Calculated properties

We ran r2SCAN on Hf2MnPt9 (space group P4/mmm, No. 123) and found that its partial DOS of Hf 5d states at EF per eV and Hf atom is 0.18, its partial DOS of Mn 3d states at EF per eV and Mn atom is 0.19 and its partial DOS of Pt 5d states at EF per eV and Pt atom is 0.58.
When MgPdAu (space group P63/mmc, No. 194) is calculated with r2SCAN, the partial DOS of Pd 4d states at EF per eV and Pd atom is 0.19 and the partial DOS of Au 5d states at EF per eV and Au atom is 0.045.
We ran r2SCAN on Pd8As2Se (space group C2/m, No. 12) and found that its partial DOS of Pd 4d states at EF per eV and Pd atom is 0.40, its partial DOS of As 4s states at EF per eV and As atom is 0.11, its partial DOS of As 4p states at EF per eV and As atom is 0.45 and its partial DOS of Se 4p states at EF per eV and Se atom is 0.77.
We ran r2SCAN on ScMo2 (space group Fd-3m, No. 227) and found that its partial DOS of Sc 3d states at EF per eV and Sc atom is 0.97 and its partial DOS of Mo 4d states at EF per eV and Mo atom is 0.81.
When HfBe (space group Cmcm, No. 63) is calculated with r2SCAN, the partial DOS of Hf 5d states at EF per eV and Hf atom is 1.19.
We ran r2SCAN on Zr3Pd4P4 (space group Pm, No. 6) and found that its partial DOS of Zr 4d states at EF per eV and Zr atom is 0.20, its partial DOS of Pd 4d states at EF per eV and Pd atom is 0.072 and its partial DOS of P 3p states at EF per eV and P atom is 0.066.
When Ac4Ni3FeO12 (space group P-1, No. 2) is calculated with r²SCAN+U, the partial DOS of Ni 3d states at EF per eV and Ni atom is 0.14, the partial DOS of Fe 3d states at EF per eV and Fe atom is 0.17, the partial DOS of Ac 6d states at EF per eV and Ac atom is 0.002, the partial DOS of Ac 5f states at EF per eV and Ac atom is 0.004 and the partial DOS of O 2p states at EF per eV and O atom is 0.14.
We ran r2SCAN on Sc11Ag4In9 (space group Cmmm, No. 65) and found that its partial DOS of Sc 3d states at EF per eV and Sc atom is 0.90, its partial DOS of Ag 4d states at EF per eV and Ag atom is 0.069, its partial DOS of In 5s states at EF per eV and In atom is 0.030 and its partial DOS of In 5p states at EF per eV and In atom is 0.24.
We ran r2SCAN on TaNb2W (space group F-43m) and found that its partial DOS of Ta 5d states at EF per eV and Ta atom is 0.82, its partial DOS of Nb 4d states at EF per eV and Nb atom is 0.97 and its partial DOS of W 5d states at EF per eV and W atom is 0.78.
We ran r2SCAN on Y2OsB6 (space group Pbam, No. 55) and found that its partial DOS of Y 4d states at EF per eV and Y atom is 0.16, its partial DOS of Os 5d states at EF per eV and Os atom is 0.096 and its partial DOS of B 2p states at EF per eV and B atom is 0.029.
When Ti2GaN (space group R3m, No. 160) is calculated with r2SCAN, the partial DOS of Ti 3d states at EF per eV and Ti atom is 0.72, the partial DOS of Ga 4s states at EF per eV and Ga atom is 0.014, the partial DOS of Ga 4p states at EF per eV and Ga atom is 0.14 and the partial DOS of N 2p states at EF per eV and N atom is 0.032.
We ran r2SCAN on TmSc2Cu (space group Pnma) and found that its partial DOS of Tm 5d states at EF per eV and Tm atom is 0.81, its partial DOS of Sc 3d states at EF per eV and Sc atom is 0.79 and its partial DOS of Cu 3d states at EF per eV and Cu atom is 0.067.